Computed values

evGW0 from r2SCAN gives 2H-AlAuO2 (P6_3/mmc) a minimum direct band gap (evGW0) of 2.87 eV.
r2SCAN, against HSE06's band edges predicts that the Mg_{Al} defect in beta-AlH3 has a donor level below the CBM of 2.60 eV, an acceptor level above the VBM of 1.71 eV and a depth of the deepest CTL from the closest band edge of 1.71 eV.
VASP (PBEsol with hybrid band edges) gives WS2, doped with 10^19.2 cm⁻³ Ta, grown at 1100 °C with anion share 0 a base-10 logarithm of the hole concentration per cm³ of 17.83 and a supersaturation expressed as a chemical potential difference of -0.919 eV.
Our DFT code (r2SCAN) gives a crystal of GeO2 grown under hydrogen at 10^−0.5 bar, anion share 0.9 and a temperature of 700 °C, with aluminum doping of 10^18.3 per cm³ (remark: hydrogen from H2 or its compound with the anion, whichever gives it the lower chemical potential) a Fermi level E_F at T = 300 K of 0.105 eV, an acceptor ionisation energy of 0.112 eV, a log₁₀ of the solubility C_sol in cm⁻³ of 19.69 and a supersaturation expressed as a chemical potential difference of -0.488 eV.
DFT (r2SCAN) gives PdSr (Cmcm) a volume per atom of 27.1 Å^3/atom.
DFT (r2SCAN) predicts that interstitial H in SmCu4Al8 (I4/mmm) (remark: 4f moments left out) has a binding energy for single-H insertion of -0.71 eV, an excess volume of the cell with one added H atom over the pristine cell of 2.3 Å^3 and a change in total magnetic moment of the cell on adding one H atom of 0.00 Bohr magnetons.
r2SCAN+rVV10 gives a CsNO2(101) slab (Cmcm) a surface energy of 0.24 J/m².
HSE06+D3 gives Ga2CdSe2S2 (R-3m) a calculated energy band gap of 1.82 eV. In experiments on Ga2CdSe2S2 (phase not stated), the band gap is 2.67 eV (300 K, direct, absorption).
effective-mass theory with HSE06 parameters gives aluminum-doped silicon (1×10¹⁷ cm⁻³) strained by +0.6% a √⟨r²⟩ of 2.64 nm.
DFT (PBE) gives CsCl-type RuHf a density ρ of 13.55 g/cm³, an E_coh of 7.35 eV per atom and a total DOS at the Fermi energy of 0.20 per eV per atom.
r2SCAN+rVV10 gives TiO2 (I-42d) a largest principal effective mass of holes of 2.46 m₀, a vertical energy spacing from the valence band edge to the next band below of 0.00 eV, a smallest splitting between the lowest and next conduction bands near the conduction band minimum of 0.04 eV and a minimum VB1–VB2 splitting over states near the VBM of 0.00 eV. In experiments on TiO2 (anatase, I41/amd), the hole mass is 0.8 m_e.
r2SCAN+rVV10 gives the (114) surface of BaZnBiSb (I4/mmm) a surface energy of 0.67 J/m².
DFT (PBE) predicts that Sc2Ru (I4/mcm) has a formation enthalpy of -0.43 eV per atom.
r2SCAN+rVV10 predicts that Sc2CBr2 (R-3m) has an exfoliation energy normalised by in-plane area of 16.5 meV/Å².
DFT (r2SCAN) predicts that MgPbF6 (R-3) has a density ρ of 5.23 g/cm³, a formation energy with respect to competing phases of -34 meV atom⁻¹ and an E_coh of 3.98 eV per atom.
DFT (r2SCAN) gives CdBr (I4/mmm) an optical dielectric constant calculated with r2SCAN of 5.62.
DFT (PBE) predicts that RhPb2 (I4/mcm) has a net spin moment of 0.00 μB per atom.
r2SCAN+rVV10 gives a US2O9(110) slab (P-1) an electron affinity (semilocal DFT) of 6.24 eV and a semilocal ionization energy of 9.01 eV.
VASP (PBEsol with hybrid band edges) gives CuGaSe2 with 10^19.3 beryllium dopant atoms per cubic centimetre, synthesized at 925 °C with the anion share set to 1 and the copper share to 1 a base-10 logarithm of the hole concentration per cm³ of 18.53, a log10 of the compensating charge concentration in cm⁻³ of 20.5 and a supersaturation expressed as a chemical potential difference of -0.413 eV.
DFT (PBEsol) gives Ag11As (C2/m) a density ρ of 10.39 g/cm³ and a total DOS at the Fermi energy of 0.30 per eV per atom.
r2SCAN+rVV10 gives AlScO3 (P6_3/mmc) a net spin moment of 0.00 μB per atom.
hybrid DFT (HSE06) predicts that TlBiO8N2 (P-1) has a calculated direct gap E_g^dir of 2.93 eV.
DFT (r2SCAN) gives Pd2CuAg5 (I4mm) a bulk modulus K of 127 GPa.
DFT (r2SCAN) predicts that the (100) surface of PON (I212121) has a surface energy of 1.26 J/m².
the Bethe-Salpeter equation (on r2SCAN's bands, from HSE06's gap) predicts that Na2SiTeO6 (P-1) (gap: HSE06) has a first bright exciton energy (based on the HSE06 gap) of 3.90 eV.
r2SCAN+rVV10 predicts that the (100) surface of BeWO4 (I-4) (against: GaAs) has a semilocal ionization energy of 9.08 eV and an electron affinity (semilocal DFT) of 3.91 eV.
DFT (PBEsol) gives the cation-first GaInAs2-on-Ga3InAs4 heterojunction at a strain of +0% a barrier layer strain (absolute value) of 1.82 %.
r2SCAN+rVV10 gives LaSbSe (I4/mmm) a formation enthalpy of -1.76 eV per atom.
DFT (r2SCAN) predicts that the (102) surface of Pt2CuGa (P4/mmm) has a workfunction of 5.09 eV.
DFT (r2SCAN) predicts that Si4BC4P (R3m) has a formation enthalpy of -0.28 eV per atom.
DFT (r2SCAN) predicts that α-GeTe has a calculated direct gap E_g^dir of 0.86 eV.
HSE06, with the vacuum from r2SCAN+rVV10 predicts that a TaTl3Se4(110) slab (I-43m) has an ionization energy of the lowest-energy surface (HSE06) of 5.58 eV and an EA (HSE06) of 2.81 eV.